Crystal	System	Functional	Remark	Quadrupole coupling eQVzz/h of ⁵⁹Co [MHz]	Field-gradient asymmetry η
rutile tin dioxide	substitutional cobalt on the tin site (CoSn), charge -1, spin 2, about D2h symmetry, nucleus: Co with 6 O at 2.01 to 2.04 Å, part of the defect and with the most spin	HSE06	not checked against measurements	221	0.14